According to DFT-PBEsol, orthorhombic Ag₂Ta (Cmcm) has an isotropic aggregate V_P of 4.204 km/s, a polycrystalline transverse sound velocity of 1.988 km/s and an elastic Debye temperature θ_D of 259.9 K.
At the DFT-HSE06 level, A15 PtTa₃ shows an isotropic aggregate V_P of 4.736 km/s, a polycrystalline transverse sound velocity of 2.555 km/s and an elastic Debye temperature θ_D of 329.1 K.
At the DFT-PBEsol level, monoclinic NbTaLu₂Se₈ (C2) shows an isotropic aggregate V_P of 3.841 km/s, a polycrystalline transverse sound velocity of 2.003 km/s and an elastic Debye temperature θ_D of 233.8 K.
According to DFT-PBEsol, cubic Rh₃NiRu₄P₄ (P-43m) has an isotropic aggregate V_P of 6.271 km/s, a polycrystalline transverse sound velocity of 2.922 km/s and an elastic Debye temperature θ_D of 411.3 K.
At the SevenNet-l3i5 (machine-learned potential) level, cubic GaAuZr (F-43m) shows an isotropic aggregate V_P of 3.883 km/s, a polycrystalline transverse sound velocity of 1.604 km/s and an elastic Debye temperature θ_D of 195.2 K.
At the PET-OMAD-S (machine-learned potential) level, B1 rubidium chloride shows an isotropic aggregate V_P of 3.100 km/s, a polycrystalline transverse sound velocity of 1.713 km/s and an elastic Debye temperature θ_D of 173.7 K. Experimentally, it has a longitudinal speed of sound of 3.07 km/s (rock salt, 298 K, Hill average from single-crystal stiffnesses, ultrasonic pulse), a transverse speed of sound of 1.65 km/s (298 K) and a Debye temperature of 166.6 K (rock salt, 300 K, from elastic constants, Hill average of single-crystal elastic constants, ultrasonic pulse).
At the DFT-HSE06 level, hexagonal AgCuTi (P6₃/mmc) shows an isotropic aggregate V_P of 4.786 km/s, a polycrystalline transverse sound velocity of 2.364 km/s and an elastic Debye temperature θ_D of 319.6 K.
According to HSEsol, triclinic Ga₂CuLiSeS₃ (P1) has an isotropic aggregate V_P of 5.048 km/s, a polycrystalline transverse sound velocity of 2.699 km/s and an elastic Debye temperature θ_D of 333.3 K.
According to DFT-r2SCAN, orthorhombic Ga₆PAs₄Sb (Pmm2) has an isotropic aggregate V_P of 5.031 km/s, a polycrystalline transverse sound velocity of 2.958 km/s and an elastic Debye temperature θ_D of 341.9 K.
At the DFT-PBEsol level, monoclinic Ge₂SnTe₃S (Cm) shows an isotropic aggregate V_P of 3.010 km/s, a polycrystalline transverse sound velocity of 1.516 km/s and an elastic Debye temperature θ_D of 167.5 K.
According to DFT-HSE06, hexagonal TiHf₅S₆ (P-62m) has an isotropic aggregate V_P of 5.662 km/s, a polycrystalline transverse sound velocity of 3.357 km/s and an elastic Debye temperature θ_D of 433.4 K.
At the GAM level, B2NP (Pmc21) shows an isotropic aggregate V_P of 12.73 km/s, a polycrystalline transverse sound velocity of 8.370 km/s and an elastic Debye temperature θ_D of 1328 K.